{"formula": "GeSe", "case": "2D form, biaxial strain ε∥ = -3%", "xc": "LDA", "lowest zone-center optical phonon frequency (negative if imaginary) [1/cm]": 68.61}
{"formula": "tetragonal ZrNbO₄", "sg": "P4̄m2", "xc": "MACE-MPA-0 (machine-learned potential)", "lowest zone-center optical phonon frequency (negative if imaginary) [1/cm]": 39.50}
{"formula": "NbP", "sg": "P-6m2", "case": "-2.25% biaxial strain in the (10-10) plane, other dimensions held", "xc": "PET-OMAD-S (machine-learned potential)", "lowest zone-center optical phonon frequency (negative if imaginary) [1/cm]": 391.9}
{"formula": "monoclinic Ga₃AlAs₄", "sg": "Cm", "case": "ε_biax = -0.5% in the (001) plane", "xc": "GFN1-xTB (tight binding)", "lowest zone-center optical phonon frequency (negative if imaginary) [1/cm]": 43.79}
{"formula": "cubic AuAg₂In", "sg": "Fm3̄m", "xc": "MACE-MPA-0 (machine-learned potential)", "lowest zone-center optical phonon frequency (negative if imaginary) [1/cm]": 80.51}
{"formula": "Zn6SSe5", "sg": "Cm", "xc": "PET-OMAD-S (machine-learned potential)", "lowest zone-center optical phonon frequency (negative if imaginary) [1/cm]": 53.35}
{"formula": "Cu2O", "sg": "Pn-3m", "case": "-0.75% uniaxial strain along [001]", "xc": "MACE-MPA-0+D3(BJ) (machine-learned potential)", "lowest zone-center optical phonon frequency (negative if imaginary) [1/cm]": 48.87}
{"formula": "β-NiAl", "case": "ε_biax = -0.75% in the (001) plane", "xc": "EAM (force field)", "lowest zone-center optical phonon frequency (negative if imaginary) [1/cm]": 324.3}
{"formula": "Pt2Ni2SiGe3", "sg": "Pm", "xc": "PET-OMat-S (machine-learned potential)", "lowest zone-center optical phonon frequency (negative if imaginary) [1/cm]": 73.32}
{"formula": "cubic In₄PAs₃", "sg": "P4̄3m", "case": "+1.6% uniaxial deformation along [111]", "xc": "GFN1-xTB (tight binding)", "lowest zone-center optical phonon frequency (negative if imaginary) [1/cm]": 21.04}
{"formula": "L12 NaPb₃", "xc": "PET-OMat-S (machine-learned potential)", "lowest zone-center optical phonon frequency (negative if imaginary) [1/cm]": 28.66}
{"formula": "orthorhombic HfSnO₄", "sg": "Cmmm", "case": "at p = 7.5 GPa", "xc": "GGA-PBEsol", "lowest zone-center optical phonon frequency (negative if imaginary) [1/cm]": 83.01, "average ε∞": 4.448}
{"formula": "rhombohedral Pt₂CoPdSi₈", "sg": "R3̄m", "xc": "MACE-MPA-0 (machine-learned potential)", "lowest zone-center optical phonon frequency (negative if imaginary) [1/cm]": -35.32}
{"formula": "Al2PSb", "sg": "P-4m2", "case": "+2.4% uniaxial strain along [100]", "xc": "GGA-PBE", "lowest zone-center optical phonon frequency (negative if imaginary) [1/cm]": 99.79}
{"formula": "R8 Si", "sg": "R3̄", "case": "ε_biax = -1% in the (0001) plane", "xc": "SCC-DFTB (tight binding)", "lowest zone-center optical phonon frequency (negative if imaginary) [1/cm]": 129.2}
{"formula": "monoclinic AuSbSe₂", "sg": "C2/m", "xc": "MACE-MPA-0 (machine-learned potential)", "remark": "doubtful: it relaxed to a cell whose proportions differ from the given one's by over 8%", "lowest zone-center optical phonon frequency (negative if imaginary) [1/cm]": 10.43}
{"formula": "tetragonal ZrGeO₄", "sg": "P4/mmm", "xc": "GGA-PBE", "lowest zone-center optical phonon frequency (negative if imaginary) [1/cm]": -533.4}
{"formula": "rhombohedral GaAlO₃", "sg": "R3̄c", "xc": "r²SCAN", "lowest zone-center optical phonon frequency (negative if imaginary) [1/cm]": -175.9}
{"formula": "tetragonal GeSnO₄", "sg": "P4̄m2", "xc": "GGA-PBE", "lowest zone-center optical phonon frequency (negative if imaginary) [1/cm]": 100.2}
{"formula": "CoPt7Ni6", "sg": "C2/m", "xc": "MACE-MPA-0 (machine-learned potential)", "lowest zone-center optical phonon frequency (negative if imaginary) [1/cm]": 54.54}
{"formula": "tetragonal HfFeCo₃Ni₃", "sg": "P4mm", "xc": "PET-OMat-S (machine-learned potential)", "lowest zone-center optical phonon frequency (negative if imaginary) [1/cm]": 117.3}
{"formula": "hexagonal NbMoN₂", "sg": "P6₃/mmc", "xc": "PET-OMAD-S (machine-learned potential)", "lowest zone-center optical phonon frequency (negative if imaginary) [1/cm]": 131.9}
{"formula": "SrAl2SnO6", "sg": "R32", "xc": "MACE-MPA-0+D3(BJ) (machine-learned potential)", "lowest zone-center optical phonon frequency (negative if imaginary) [1/cm]": -241.1}
{"formula": "tetragonal TiO₂", "sg": "P4₂/nmc", "case": "same cell size and shape as HfO₂", "xc": "LDA", "lowest zone-center optical phonon frequency (negative if imaginary) [1/cm]": -125.5, "average ε∞": 8.750, "long-wavelength index of refraction (isotropic average)": 2.958, "experiment": "unstrained TiO2 (anatase, I41/amd): refractive index = 2.55 (in air); unstrained TiO2 (rutile, P42/mnm): electronic permittivity = 7.3 (square of refractive index)"}
{"formula": "monoclinic ZrSnSe₄", "sg": "P2/m", "xc": "LDA", "lowest zone-center optical phonon frequency (negative if imaginary) [1/cm]": 37.16}
{"formula": "orthorhombic TiTaC₂", "sg": "Pmmn", "case": "+0.8% uniaxial deformation along [100]", "xc": "GGA-PBEsol", "lowest zone-center optical phonon frequency (negative if imaginary) [1/cm]": 130.7}
{"formula": "orthorhombic NbVN₂", "sg": "Pmm2", "case": "biaxially strained by +1.6% in the (001) plane, cell otherwise fixed", "xc": "SevenNet-l3i5 (machine-learned potential)", "lowest zone-center optical phonon frequency (negative if imaginary) [1/cm]": -101.2}
{"formula": "trigonal Al₃PAsSb", "sg": "P3m1", "xc": "GGA-PBEsol", "lowest zone-center optical phonon frequency (negative if imaginary) [1/cm]": 52.70}
{"formula": "trigonal GaAlNP", "sg": "P3m1", "case": "+2% uniaxial deformation along [0001]", "xc": "GGA-PBEsol", "lowest zone-center optical phonon frequency (negative if imaginary) [1/cm]": 120.8}
{"formula": "1T-SnSe₂", "xc": "rev-vdW-DF2", "lowest zone-center optical phonon frequency (negative if imaginary) [1/cm]": 119.5}
{"formula": "monoclinic Cd₃Zn₂S₃Se₂", "sg": "Cm", "xc": "PET-MAD-S 1.6 (machine-learned potential)", "lowest zone-center optical phonon frequency (negative if imaginary) [1/cm]": 38.61}
{"formula": "hexagonal VN", "sg": "P6₃/mmc", "case": "ε_biax = +0.5% in the (0001) plane", "xc": "PET-OMat-S (machine-learned potential)", "lowest zone-center optical phonon frequency (negative if imaginary) [1/cm]": 247.0}